Calculated properties

Compound & Space group & Case & Functional & Remark & Result \\
\hline
CaMgGe & P4/nmm & - & HSE12s & doubtful & hole mass (harmonic mean over directions) 0.223 m_e \\
Ga$_2$CaSiN$_4$ & I$\bar{4}$2m & - & HSE06 hybrid DFT & - & calculated widest gap near the Fermi level 3.127 eV; calculated gap between filled and empty levels 3.127 eV \\
TaYGe & P4/nmm & gallium-on-germanium substitution, 1 in 8 & DFT (PBEsol) & - & substitution energy 0.8 eV \\
Sn2Pt2SSe7 & Cm & sheet, 1 layer & r2SCAN meta-GGA & doubtful: it includes the strain energy of another functional's geometry & energy of formation -0.4 eV per atom \\
PtCs$_3$H$_5$ & P4/mbm & potassium-on-cesium substitution (14-fold site), 1 in 12 & DFT (PBEsol) & - & calculated widest gap near the Fermi level 1.889 eV; calculated gap between filled and empty levels 1.889 eV \\
Zn$_2$Hg$_2$MgTe$_5$ & Cm & neutral zinc vacancy (site 2 of 2), 30-atom cell, from the pure elements & r2SCAN+SOC & doubtful: it includes the strain energy of another functional's geometry & defect formation energy 2.1 eV \\
AgLi$_2$AsS$_4$ & I$\bar{4}$2m & (100) surface plane, 11.1 Å film & r2SCAN+rVV10 & - & electron affinity 4.5 eV \\
Nb2IrCo3 & P63/mmc & neutral Nb vacancy, 36-atom cell, from the pure elements & OFR2 & doubtful: it includes the strain energy of another functional's geometry & defect formation energy 3.0 eV \\